Within PET-MAD-S 1.6 (machine-learned potential), rhombohedral Sr₂SbBr in R3̄m, rhombohedral (remark: without LO-TO splitting) is found to have a highest phonon wavenumber at q = 0 (without LO–TO splitting) of 141 1/cm.